DFT results

1. Ce$_{2}$O$_{2}$S (space group P$\bar{3}$m1), biaxial ε$_{∥}$ = +1%, (0001) plane: PBEsol (remark: doubtful: the average over energy may be far from the value at the Fermi level itself, and can even change the other way) spin polarization near the Fermi level 86.21 %
2. PbSnS$_{2}$ (space group Amm2), biaxial ε$_{∥}$ = +1%, (001) plane: r2SCAN+rVV10 (remark: doubtful: the k-points may have missed a band edge, or a crossing of bands) calculated minimum direct band gap 1.439 eV
3. NbRu$_{4}$Mo (space group C2/m): MACE-MPA-0 (machine-learned potential) arithmetic mean of the Voigt and Reuss shear moduli 57.57 GPa, aggregate Young's modulus Y (VRH) 162.6 GPa, Poisson's ratio (Voigt–Reuss–Hill average) 0.412, aggregate compressional wave velocity V$_{P}$ 5.965 km s⁻¹, shear sound speed (polycrystalline) 2.302 km s⁻¹, Debye temperature derived from elastic moduli 314.4 K
4. CuNb (space group Pm$\bar{3}$m): r²SCAN B$_{0}$ 180 GPa
5. FePdMn$_{2}$N (space group P4/mmm): LDA (VWN) net magnetization 1.45 Bohr magnetons per atom
6. Zr$_{3}$Te$_{2}$Se (space group R32): PBEsol B$_{0}$ 111 GPa
7. Hf$_{3}$SSe$_{3}$Te$_{2}$ (space group Cm), biaxial ε$_{∥}$ = +0.8%, (100) plane: HSE06+D3(BJ) calculated minimum direct band gap 0.815 eV
8. Hf3Zr2VN6 (space group P3m1): PBEsol electronic DOS in a window of about ±0.4 eV centered on the Fermi energy 0.406 states/eV per atom, arithmetic mean of the Voigt and Reuss shear moduli 146.8 GPa, aggregate Young's modulus Y (VRH) 373.8 GPa, single-crystal elastic constant C11 503.5 GPa, single-crystal elastic constant C12 158.2 GPa, single-crystal elastic constant C13 148.1 GPa
9. ordered Mg$_{0.5}$Zn$_{0.5}$CuO$_{2}$ (space group C2): SevenNet-l3i5 (machine-learned potential) arithmetic mean of the Voigt and Reuss shear moduli 28.02 GPa, aggregate Young's modulus Y (VRH) 77.92 GPa, highest Gamma-point phonon wavenumber of the calculated cell 528.3 cm-1, E − E(Pmm2 order, 100% unlike pairs) 15.23 meV/atom, Poisson's ratio (Voigt–Reuss–Hill average) 0.390, aggregate compressional wave velocity V$_{P}$ 5.524 km s⁻¹
10. cubic perovskite TlNiF3 (space group Pm-3m): v2-sregTM maximum spin magnetic moment on a single atom 1.682 μ_B
11. MnFeNi$_{2}$ (space group Pmmm), +1.5% strain applied along the [001] axis: SevenNet-l3i5 (machine-learned potential) (remark: not the ground state) mean atomic volume 11.4 Å³/atom
12. Pr$_{2}$Zr$_{2}$O$_{5}$S$_{2}$ (space group I4/mmm), biaxial ε$_{∥}$ = +1.5%, (001) plane: HSE06 maximum spin magnetic moment on a single atom 1.904 μ_B
13. SnMg$_{2}$F$_{6}$ (space group P$\bar{6}$2m): LDA m$_{h}$* (harmonic average over directions) 2.931 m_0
14. VAu$_{4}$ (space group C2/m): r2SCAN-L net magnetization 0.00 Bohr magnetons per atom; vs measured: VAu4 (I4/m): saturation moment per atom 0.2 μB (0 K, approximate value, ordered alloy)
15. NbNiGe (space group Pnma), biaxial ε$_{∥}$ = -1%, (001) plane: PET-MAD-S 1.6 (machine-learned potential) strain energy per atom 2.591 meV/atom, avg. in-plane stress (+ = tension) -2.987 GPa
16. RbScGaF$_{7}$ (space group Amm2), +2.4% strain applied along the [001] axis: DD-r2SCANH calculated minimum direct band gap 10.16 eV